Calculated properties

Formula, Case, Theory, Remark, Result
perovskite modification of SrSnO₃, "(111) film at -2% biaxial strain, space group P21/c", r2SCAN+rVV10, not checked against measurements, effective number of nearest neighbors around Sn 6; maximum deviation of tin from its ideal crystallographic position 0.00 Å; maximum deviation of oxygen from its ideal crystallographic position 0.43 Å
α-cristobalite SiO₂(101) surface with 2.4 OSi(CH3)3 and 2.4 OH groups per nm², "O atom (in O4Ru; bonded to Ru, and to Si of the surface) of reacted RuO4 (turned into CH3O4Ru (with CH3 from the slab, on Si)), coverage 0.61 per nm²", HSE06 ΔSCF on r2SCAN+rVV10 geometries, not checked against measurements; one of several forms of this termination; other products may be lower, O 1s BE shift (reference: O attached to Ru in RuO₄ vapor) -2.92 eV
"Hf₀.₅Zr₀.₅O₂:(In,Ta) in the polar Pca2₁ phase, on 12.5% and 12.5% of cation sites respectively", "stress-free, one quasi-random Hf12Zr12In4Ta4O64 cell, single domain, axis 1 the long one and 3 along the polarization as counted from fluorite", DFT (LDA), not checked against measurements, "piezoelectric coefficient d33 -3.1 pm/V; piezoelectric coefficient d31 -3.3 pm/V; piezoelectric coefficient d32 -1.5 pm/V; piezoelectric coefficient d15 -2.8 pm/V; piezoelectric coefficient d24 7.8 pm/V; d33,f with in-plane substrate clamping, along c -4.68 pm/V"
H/Si₀.₅Ge₀.₅(100)-(2×1) at a coverage of one H on each dimer atom, "etch step (*Ge)2Si(OH)2 + H2O(g) → (*Ge)Si(OH)3 + *GeH (H2O breaking the Si-Ge back bond; once the site has reacted with 1 H2O), at the Si that starts bonded to O at 1.64, O at 1.65, Ge at 2.38 and Ge at 2.39 Å, whose 2.38 Å bond breaks, 1.22 nm² cell", r2SCAN+rVV10, one random arrangement of the alloy; so low a frequency is only rough, TS imaginary frequency (lower bound) 75 cm⁻¹
gas-phase reaction Ru(CH2CHCH2)2(cod) → RuH(CH2CHCH2)(cod) + CH2CCH2, "cod: 1,5-cyclooctadiene", r2SCAN+rVV10//ωB97M-V, "the same calculation in ωB97M-V missed its lab check on main-group barriers; the saddle lies below the separated products; a bond opens before this saddle, over an unknown barrier", ΔH‡_298 (single step) 135.6 kJ mol⁻¹
gas-phase dissociation 4-ClC6H4NH2 → C6H5ClN (SMILES [NH]c1ccc(Cl)cc1) + H, parent molecule: 4-chloroaniline, r2SCAN-D4//ωB97X-D3(BJ), not checked against measurements, bond dissociation energy (BDE) at 0 K 3.67 eV
"4-atom Mo cluster on the β-Si₃N₄(101̄0) surface with NH₂ and NH groups at 4.5 and 4.5 per nm², respectively", "lowest form found, unreacted with the surface", DFT-PBEsol, the same calculation in r2SCAN+rVV10 missed its lab check; may include a change of the surface itself; rests on an intact structure that is metastable against reacting with the surface, "binding energy per atom relative to isolated adatoms (positive = bound) 3.32 eV; reaction energy for cluster(N) → cluster(N−1) + isolated adatom, all adsorbed 4.84 eV; excess energy per atom relative to the bulk metal 3.11 eV; average energy per atom needed to remove all atoms of the cluster from the surface to vacuum as free atoms 4.01 eV; energy required to break up into separate 2- and 2-atom clusters on the surface 3.27 eV"
CH₂OH adsorbate on the Al/Ni-terminated NiAl(110) facet, -, rev-vdW-DF2, -, nearest-neighbour C_ads–Ni_surf distance 1.99 Å; nearest-neighbour O_ads–Al_surf distance 1.94 Å; intramolecular C–H bond length of the adsorbed species 1.10 Å; intramolecular C–O bond length of the adsorbed species 1.52 Å; intramolecular O–H bond length of the adsorbed species 0.98 Å
ferroelectric Pca2_1 Hf₀.₅Zr₀.₅O₂(001) film sandwiched between Ti-terminated TiN(111) electrodes under short-circuit conditions, "8 cation planes thick, ordered alloy, rock-salt TiN strained to fit the film, abrupt single-domain model, polarization counted from cubic fluorite, with 1/2 N added for each outermost cation at its top interface", PBEsol on r2SCAN+rVV10 geometries, "not checked against measurements; a band edge is near the Fermi level in r2SCAN+rVV10, so carriers may spill into the film; such voltages were far off in lab checks, mostly with the wrong sign", "built-in potential V_bi (n-type Schottky barrier at the top electrode minus that at the bottom, at D = 0) 0.11 V"
wurtzite AlN with Sc on 8.33% of the cation sites, "(0001) film at -2% biaxial strain, one quasi-random Al44Sc4N48 cell", r2SCAN+rVV10, -, "mean Z*_⊥(Al), perpendicular to c 2.55 e; mean transverse (Born) effective charge Z*_T of Al for displacement and polarization along c 2.69 e; mean Z*_⊥(Sc), perpendicular to c 2.98 e; mean transverse (Born) effective charge Z*_T of Sc for displacement and polarization along c 3.11 e; mean Z*_⊥(N), perpendicular to c -2.58 e; mean transverse (Born) effective charge Z*_T of N for displacement and polarization along c -2.72 e"
first transition state in the aqueous cleavage of the Si-C bond of Si(CH2SiH3)F2-CH2SiH3 (a cluster model of SiC or SiCO) by F⁻, "3 further explicit waters, etchant at 1 mol/L, associative path; at this point: Si-F forms", ωB97M-V/SMD//B3LYP-D4, -, Wiberg bond index (WBI) for the Si-C bond to the departing group 0.81; IAO atomic charge at the Si centre 1.80 e; leaving-carbon IAO charge -1.12 e; Wiberg bond index of the forming Si–F bond 0.12
"O-precovered Ru(0001) (0.25 ML, hcp sites, 2×2)", "Mo atom (bonded to 6 F, and to O of the surface) of intact adsorbed MoF6, coverage 0.99 per nm²", PBEsol ΔSCF on r2SCAN+rVV10 geometries, "not checked against measurements; partly dissociated, with a bond stretched by over 18%; less sure for a transition metal in a compound", "Mo 3d5/2 CLS relative to Mo coordinated to 6 F in an isolated MoF₆ molecule, with the pre-adsorption surface work function added -6.98 eV"
gaseous (cyclopentadienyl)tris(dimethylamido)titanium (TiCp(NMe2)3), "C atom (bonded to 3 H and N; one of 6 alike), isolated molecule", r2SCAN+rVV10, -, length of the shortest carbon–hydrogen bond 1.09 Å; d_max(C–H) 1.10 Å; bond distance R(C–N) 1.45 Å
"H–P bond cleavage in adsorbed PH, leaving H* and P*, on Mo₃Si(110) with Si termination", -, optB88-vdW//rev-vdW-DF2, not checked against measurements, ΔE_r (each adsorbed species calculated separately) 0.00 eV
the fifth intermediate in the aqueous cleavage of the Si-N bond of SiF3-NHSiH3 (a cluster model of silicon nitride) by NH2O⁻, "3 further explicit waters, etchant at 1 mol/L, associative path; at this point: adduct", ωB97M-V/SMD//B3LYP-D4, -, Wiberg bond index (WBI) for the Si-N bond to the departing group 0.39; IAO atomic charge at the Si centre 1.91 e; leaving-nitrogen IAO charge -0.94 e
atomic N adsorbed on a free monolayer of h-BN, coverage 0.74 per nm², ωB97M-V//r2SCAN+rVV10, not checked against measurements, "electronic adsorption energy ΔE_ads, exothermic negative -0.08 eV; adsorption energy referenced to half a gas-phase N₂ molecule 4.92 eV"